Simulation summary

According to binary-encounter-Bethe (BEB) theory on Hartree-Fock orbitals with an ωB97M-V threshold, gaseous InCl2(dmp) (name: dichloro(3-dimethylaminopropyl)indium) (remark: not checked against measurements) has a 70 eV total electron ionisation (EI) cross-section of 24.2 Å², a 100 eV total electron ionisation (EI) cross-section of 23.7 Å², a 200 eV total electron ionisation (EI) cross-section of 19.0 Å², a 500 eV total electron ionisation (EI) cross-section of 11.3 Å² and a 1000 eV total electron ionisation (EI) cross-section of 6.90 Å².
At the binary-encounter-Bethe (BEB) theory on Hartree-Fock orbitals with an ωB97M-V threshold level, gaseous SiCl3(NEtMe) (name: trichloro(ethylmethylamino)silane) (remark: not checked against measurements) shows a 70 eV total electron ionisation (EI) cross-section of 21.1 Å², a 100 eV total electron ionisation (EI) cross-section of 20.6 Å², a 200 eV total electron ionisation (EI) cross-section of 16.2 Å², a 500 eV total electron ionisation (EI) cross-section of 9.42 Å² and a 1000 eV total electron ionisation (EI) cross-section of 5.68 Å².
According to binary-encounter-Bethe (BEB) theory on Hartree-Fock orbitals with an ωB97M-V threshold, gaseous Rh(O2CH)2 (name: bis(formato)rhodium) (remark: not checked against measurements; Hartree-Fock's electronic state may differ from DFT's) has a 70 eV total electron ionisation (EI) cross-section of 12.5 Å², a 100 eV total electron ionisation (EI) cross-section of 13.0 Å², a 200 eV total electron ionisation (EI) cross-section of 11.4 Å², a 500 eV total electron ionisation (EI) cross-section of 7.23 Å² and a 1000 eV total electron ionisation (EI) cross-section of 4.53 Å².
According to binary-encounter-Bethe (BEB) theory on Hartree-Fock orbitals with an ωB97M-V threshold, gaseous TaMe5 (name: pentamethyltantalum) (remark: not checked against measurements; Hartree-Fock's electronic state may differ from DFT's) has a 70 eV total electron ionisation (EI) cross-section of 20.6 Å², a 100 eV total electron ionisation (EI) cross-section of 19.8 Å², a 200 eV total electron ionisation (EI) cross-section of 15.5 Å², a 500 eV total electron ionisation (EI) cross-section of 8.95 Å² and a 1000 eV total electron ionisation (EI) cross-section of 5.40 Å².
At the binary-encounter-Bethe (BEB) theory on Hartree-Fock orbitals with an ωB97M-V threshold level, gaseous SiCl(OSiH3) (name: chloro(siloxo)silicon) (remark: not checked against measurements) shows a 70 eV total electron ionisation (EI) cross-section of 11.2 Å², a 100 eV total electron ionisation (EI) cross-section of 10.7 Å², a 200 eV total electron ionisation (EI) cross-section of 8.32 Å², a 500 eV total electron ionisation (EI) cross-section of 4.78 Å² and a 1000 eV total electron ionisation (EI) cross-section of 2.87 Å².
According to binary-encounter-Bethe (BEB) theory on Hartree-Fock orbitals with an ωB97M-V threshold, gaseous ZnMe(iBu) (name: isobutyl(methyl)zinc) (remark: not checked against measurements) has a 70 eV total electron ionisation (EI) cross-section of 16.6 Å², a 100 eV total electron ionisation (EI) cross-section of 16.2 Å², a 200 eV total electron ionisation (EI) cross-section of 13.1 Å², a 500 eV total electron ionisation (EI) cross-section of 7.98 Å² and a 1000 eV total electron ionisation (EI) cross-section of 4.95 Å².
According to binary-encounter-Bethe (BEB) theory on Hartree-Fock orbitals with an ωB97M-V threshold, gaseous TiF(OH)2 (name: fluorodihydroxotitanium) (remark: not checked against measurements; Hartree-Fock's electronic state may differ from DFT's) has a 70 eV total electron ionisation (EI) cross-section of 7.29 Å², a 100 eV total electron ionisation (EI) cross-section of 7.63 Å², a 200 eV total electron ionisation (EI) cross-section of 6.78 Å², a 500 eV total electron ionisation (EI) cross-section of 4.37 Å² and a 1000 eV total electron ionisation (EI) cross-section of 2.75 Å².
According to binary-encounter-Bethe (BEB) theory on Hartree-Fock orbitals with an ωB97M-V threshold, gaseous MoBr3 (name: molybdenum tribromide) (remark: not checked against measurements; Hartree-Fock's electronic state may differ from DFT's) has a 70 eV total electron ionisation (EI) cross-section of 15.7 Å², a 100 eV total electron ionisation (EI) cross-section of 14.9 Å², a 200 eV total electron ionisation (EI) cross-section of 11.4 Å², a 500 eV total electron ionisation (EI) cross-section of 6.50 Å² and a 1000 eV total electron ionisation (EI) cross-section of 3.89 Å².
At the binary-encounter-Bethe (BEB) theory on Hartree-Fock orbitals with an ωB97M-V threshold level, gaseous AlMe2(nPr) (name: dimethyl(propyl)aluminium) (remark: not checked against measurements) shows a 70 eV total electron ionisation (EI) cross-section of 17.4 Å², a 100 eV total electron ionisation (EI) cross-section of 16.7 Å², a 200 eV total electron ionisation (EI) cross-section of 13.0 Å², a 500 eV total electron ionisation (EI) cross-section of 7.46 Å² and a 1000 eV total electron ionisation (EI) cross-section of 4.49 Å².
At the binary-encounter-Bethe (BEB) theory on Hartree-Fock orbitals with an ωB97M-V threshold level, gaseous Se(OMe) (name: methoxoselenium) (remark: not checked against measurements) shows a 70 eV total electron ionisation (EI) cross-section of 8.08 Å², a 100 eV total electron ionisation (EI) cross-section of 7.84 Å², a 200 eV total electron ionisation (EI) cross-section of 6.21 Å², a 500 eV total electron ionisation (EI) cross-section of 3.64 Å² and a 1000 eV total electron ionisation (EI) cross-section of 2.20 Å².
According to binary-encounter-Bethe (BEB) theory on Hartree-Fock orbitals with an ωB97M-V threshold, gaseous SbH2Br (name: bromodihydridoantimony) (remark: not checked against measurements) has a 70 eV total electron ionisation (EI) cross-section of 9.38 Å², a 100 eV total electron ionisation (EI) cross-section of 8.61 Å², a 200 eV total electron ionisation (EI) cross-section of 6.27 Å², a 500 eV total electron ionisation (EI) cross-section of 3.44 Å² and a 1000 eV total electron ionisation (EI) cross-section of 2.03 Å².
According to binary-encounter-Bethe (BEB) theory on Hartree-Fock orbitals with an ωB97M-V threshold, gaseous Ta(NEt)Br3 (name: tribromo(ethylimido)tantalum) (remark: not checked against measurements; Hartree-Fock's electronic state may differ from DFT's) has a 70 eV total electron ionisation (EI) cross-section of 22.4 Å², a 100 eV total electron ionisation (EI) cross-section of 21.4 Å², a 200 eV total electron ionisation (EI) cross-section of 16.6 Å², a 500 eV total electron ionisation (EI) cross-section of 9.55 Å² and a 1000 eV total electron ionisation (EI) cross-section of 5.74 Å².
At the binary-encounter-Bethe (BEB) theory on Hartree-Fock orbitals with an ωB97M-V threshold level, gaseous Sb(CF3) (name: (trifluoromethyl)antimony) (remark: not checked against measurements) shows a 70 eV total electron ionisation (EI) cross-section of 8.18 Å², a 100 eV total electron ionisation (EI) cross-section of 8.21 Å², a 200 eV total electron ionisation (EI) cross-section of 6.93 Å², a 500 eV total electron ionisation (EI) cross-section of 4.33 Å² and a 1000 eV total electron ionisation (EI) cross-section of 2.70 Å².
At the binary-encounter-Bethe (BEB) theory on Hartree-Fock orbitals with an ωB97M-V threshold level, gaseous SiH3Ph (name: phenylsilane) (remark: not checked against measurements) shows a 70 eV total electron ionisation (EI) cross-section of 16.5 Å², a 100 eV total electron ionisation (EI) cross-section of 15.9 Å², a 200 eV total electron ionisation (EI) cross-section of 12.4 Å², a 500 eV total electron ionisation (EI) cross-section of 7.17 Å² and a 1000 eV total electron ionisation (EI) cross-section of 4.32 Å².
At the binary-encounter-Bethe (BEB) theory on Hartree-Fock orbitals with an ωB97M-V threshold level, gaseous Zr(OMe)4(OH2) (name: aquatetramethoxozirconium) (remark: not checked against measurements; Hartree-Fock's electronic state may differ from DFT's) shows a 70 eV total electron ionisation (EI) cross-section of 23.1 Å², a 100 eV total electron ionisation (EI) cross-section of 23.3 Å², a 200 eV total electron ionisation (EI) cross-section of 19.5 Å², a 500 eV total electron ionisation (EI) cross-section of 11.9 Å² and a 1000 eV total electron ionisation (EI) cross-section of 7.31 Å².
According to binary-encounter-Bethe (BEB) theory on Hartree-Fock orbitals with an ωB97M-V threshold, gaseous GeCl2(OMe) (name: dichloro(methoxo)germanium) (remark: not checked against measurements) has a 70 eV total electron ionisation (EI) cross-section of 12.9 Å², a 100 eV total electron ionisation (EI) cross-section of 12.6 Å², a 200 eV total electron ionisation (EI) cross-section of 9.96 Å², a 500 eV total electron ionisation (EI) cross-section of 5.82 Å² and a 1000 eV total electron ionisation (EI) cross-section of 3.52 Å².
At the binary-encounter-Bethe (BEB) theory on Hartree-Fock orbitals with an ωB97M-V threshold level, gaseous InCl2(NSi2H6) (name: dichloro(disilylamido)indium) (remark: not checked against measurements) shows a 70 eV total electron ionisation (EI) cross-section of 18.9 Å², a 100 eV total electron ionisation (EI) cross-section of 18.2 Å², a 200 eV total electron ionisation (EI) cross-section of 14.3 Å², a 500 eV total electron ionisation (EI) cross-section of 8.41 Å² and a 1000 eV total electron ionisation (EI) cross-section of 5.11 Å².
According to binary-encounter-Bethe (BEB) theory on Hartree-Fock orbitals with an ωB97M-V threshold, gaseous GaF(NH2) (name: amidofluorogallium) (remark: not checked against measurements) has a 70 eV total electron ionisation (EI) cross-section of 6.04 Å², a 100 eV total electron ionisation (EI) cross-section of 6.17 Å², a 200 eV total electron ionisation (EI) cross-section of 5.37 Å², a 500 eV total electron ionisation (EI) cross-section of 3.52 Å² and a 1000 eV total electron ionisation (EI) cross-section of 2.26 Å².
According to binary-encounter-Bethe (BEB) theory on Hartree-Fock orbitals with an ωB97M-V threshold, gaseous GeH2I2 (name: diiodogermane) (remark: not checked against measurements) has a 70 eV total electron ionisation (EI) cross-section of 14.2 Å², a 100 eV total electron ionisation (EI) cross-section of 12.9 Å², a 200 eV total electron ionisation (EI) cross-section of 9.29 Å², a 500 eV total electron ionisation (EI) cross-section of 5.06 Å² and a 1000 eV total electron ionisation (EI) cross-section of 2.97 Å².
At the binary-encounter-Bethe (BEB) theory on Hartree-Fock orbitals with an ωB97M-V threshold level, gaseous Zn(dmae)2 (name: bis(2-dimethylaminoethoxo)zinc) (remark: not checked against measurements) shows a 70 eV total electron ionisation (EI) cross-section of 29.4 Å², a 100 eV total electron ionisation (EI) cross-section of 29.5 Å², a 200 eV total electron ionisation (EI) cross-section of 24.6 Å², a 500 eV total electron ionisation (EI) cross-section of 15.1 Å² and a 1000 eV total electron ionisation (EI) cross-section of 9.39 Å².
At the binary-encounter-Bethe (BEB) theory on Hartree-Fock orbitals with an ωB97M-V threshold level, gaseous Zn(SH) (name: (sulfanyl)zinc) (remark: not checked against measurements) shows a 70 eV total electron ionisation (EI) cross-section of 7.41 Å², a 100 eV total electron ionisation (EI) cross-section of 6.98 Å², a 200 eV total electron ionisation (EI) cross-section of 5.49 Å², a 500 eV total electron ionisation (EI) cross-section of 3.36 Å² and a 1000 eV total electron ionisation (EI) cross-section of 2.12 Å².
At the binary-encounter-Bethe (BEB) theory on Hartree-Fock orbitals with an ωB97M-V threshold level, gaseous SeEt2 (name: diethylselenium) (remark: not checked against measurements) shows a 70 eV total electron ionisation (EI) cross-section of 15.5 Å², a 100 eV total electron ionisation (EI) cross-section of 14.8 Å², a 200 eV total electron ionisation (EI) cross-section of 11.4 Å², a 500 eV total electron ionisation (EI) cross-section of 6.54 Å² and a 1000 eV total electron ionisation (EI) cross-section of 3.92 Å².
At the binary-encounter-Bethe (BEB) theory on Hartree-Fock orbitals with an ωB97M-V threshold level, gaseous BeS (name: beryllium monosulfide) (remark: not checked against measurements) shows a 70 eV total electron ionisation (EI) cross-section of 7.04 Å², a 100 eV total electron ionisation (EI) cross-section of 6.33 Å², a 200 eV total electron ionisation (EI) cross-section of 4.51 Å², a 500 eV total electron ionisation (EI) cross-section of 2.44 Å² and a 1000 eV total electron ionisation (EI) cross-section of 1.43 Å².
At the binary-encounter-Bethe (BEB) theory on Hartree-Fock orbitals with an ωB97M-V threshold level, gaseous GeF(OH)2 (name: fluorodihydroxogermanium) (remark: not checked against measurements) shows a 70 eV total electron ionisation (EI) cross-section of 6.72 Å², a 100 eV total electron ionisation (EI) cross-section of 6.95 Å², a 200 eV total electron ionisation (EI) cross-section of 6.03 Å², a 500 eV total electron ionisation (EI) cross-section of 3.80 Å² and a 1000 eV total electron ionisation (EI) cross-section of 2.37 Å².